With r2SCAN with spin–orbit coupling, we obtain for mobile electrons in Cu₂InAlTe₄ [I-4] (remark: The undoped crystal's own electrons and holes change the coefficient by 10 μV/K or more up to 10¹⁸ per cm³ at 900 K, and the second set's often at heavier doping and lower temperature too. Those values hang on the gap, and on giving electrons and holes the same relaxation time. r2SCAN usually makes a gap too narrow. HSE06 gives these bands a gap of 1.34 eV) a 300 K Seebeck coefficient when doped to 1e+18 carriers per cubic centimeter of -372 uV/K, a 300 K Seebeck coefficient when doped to 1e+19 carriers per cubic centimeter of -199 uV/K, a 300 K Seebeck coefficient when doped to 1e+20 carriers per cubic centimeter of -83 uV/K and a 300 K Seebeck coefficient when doped to 1e+21 carriers per cubic centimeter of -33 uV/K.
With HSE06 with spin–orbit coupling, we obtain for holes in the valence band of Ag₂BeSnS₄ [I-42m] a 300 K Seebeck coefficient when doped to 1e+18 carriers per cubic centimeter of 583 uV/K, a 300 K Seebeck coefficient when doped to 1e+19 carriers per cubic centimeter of 386 uV/K, a 300 K Seebeck coefficient when doped to 1e+20 carriers per cubic centimeter of 202 uV/K and a 300 K Seebeck coefficient when doped to 1e+21 carriers per cubic centimeter of 81 uV/K.
Calculations on holes in K2PdSe2 [Immm] with r2SCAN with spin–orbit coupling (remark: The undoped crystal's own electrons and holes change the coefficient by 10 μV/K or more up to 10¹⁹ per cm³ at 900 K, and the second set's often at heavier doping and lower temperature too. Those values, of which some even have their sign reversed, hang on the gap, and on giving electrons and holes the same relaxation time. r2SCAN usually makes a gap too narrow. HSE06 gives these bands a gap of 1.62 eV) yield a 300 K Seebeck coefficient when doped to 1e+18 carriers per cubic centimeter of 732 uV/K, a 300 K Seebeck coefficient when doped to 1e+19 carriers per cubic centimeter of 535 uV/K, a 300 K Seebeck coefficient when doped to 1e+20 carriers per cubic centimeter of 340 uV/K and a 300 K Seebeck coefficient when doped to 1e+21 carriers per cubic centimeter of 154 uV/K.
With HSE06 with spin–orbit coupling, we obtain for holes in the valence band of C₆H₈Cl₂N₂O₂Zn [Pc] (remark: The holes are so heavy that they may hop rather than move in bands, which the calculation assumes) a 300 K Seebeck coefficient when doped to 1e+18 carriers per cubic centimeter of 740 uV/K, a 300 K Seebeck coefficient when doped to 1e+19 carriers per cubic centimeter of 542 uV/K, a 300 K Seebeck coefficient when doped to 1e+20 carriers per cubic centimeter of 344 uV/K and a 300 K Seebeck coefficient when doped to 1e+21 carriers per cubic centimeter of 147 uV/K.
Calculations on mobile electrons in Hf₂ZrN₄ [Cmcm] with HSE06 with spin–orbit coupling yield a 300 K Seebeck coefficient when doped to 1e+18 carriers per cubic centimeter of -453 uV/K, a 300 K Seebeck coefficient when doped to 1e+19 carriers per cubic centimeter of -260 uV/K, a 300 K Seebeck coefficient when doped to 1e+20 carriers per cubic centimeter of -95 uV/K and a 300 K Seebeck coefficient when doped to 1e+21 carriers per cubic centimeter of -20 uV/K.
With r2SCAN with spin–orbit coupling, we obtain for holes in the valence band of Hf(CN₂)₂ [Pbcn] a 300 K Seebeck coefficient when doped to 1e+18 carriers per cubic centimeter of 566 uV/K, a 300 K Seebeck coefficient when doped to 1e+19 carriers per cubic centimeter of 370 uV/K, a 300 K Seebeck coefficient when doped to 1e+20 carriers per cubic centimeter of 186 uV/K and a 300 K Seebeck coefficient when doped to 1e+21 carriers per cubic centimeter of 67 uV/K.
With r2SCAN with spin–orbit coupling, we obtain for holes in the valence band of SnTa₂O₆ [C2/c] a 300 K Seebeck coefficient when doped to 1e+18 carriers per cubic centimeter of 572 uV/K, a 300 K Seebeck coefficient when doped to 1e+19 carriers per cubic centimeter of 374 uV/K, a 300 K Seebeck coefficient when doped to 1e+20 carriers per cubic centimeter of 182 uV/K and a 300 K Seebeck coefficient when doped to 1e+21 carriers per cubic centimeter of 43 uV/K.
Calculations on mobile electrons in Mg₂Ge₂As₃P [C2] with HSE06 with spin–orbit coupling yield a 300 K Seebeck coefficient when doped to 1e+18 carriers per cubic centimeter of -292 uV/K, a 300 K Seebeck coefficient when doped to 1e+19 carriers per cubic centimeter of -184 uV/K, a 300 K Seebeck coefficient when doped to 1e+20 carriers per cubic centimeter of -145 uV/K and a 300 K Seebeck coefficient when doped to 1e+21 carriers per cubic centimeter of -61 uV/K.